DFT results

We ran WC on a freestanding sheet of BiSb₃Se₆ (+2.25% in-plane biaxial strain) and found that its electron affinity is 5.46 eV.
We ran MACE-MPA-0 (machine-learned potential) on orthorhombic AlCuTi₂ (Pmmm, #47) and found that its volume is 15.2 Å³ per atom.
When trigonal N₂NbRu (P3m1, #156) (at 3 GPa) is calculated with PET-OMAD-S (machine-learned potential), the volume is 12.1 Å³ per atom.
We ran SevenNet-l3i5 (machine-learned potential) on Mg3CdS4 (P-43m) (-4.5% biaxial strain in the (111) plane) and found that its energy relative to the unstrained cell is 29.84 meV/atom and its mean in-plane stress, positive in tension is -4.705 GPa.